| Crystal | Symmetry | Functional | Formation energy [eV per atom] |
|---|---|---|---|
| Zn₃AsBr₃ | Pm | PET-OMAD-S (machine-learned potential) | -0.7 |
| Zn₃CdMg₂Se₆ | P3m1 | LDA | -0.7 |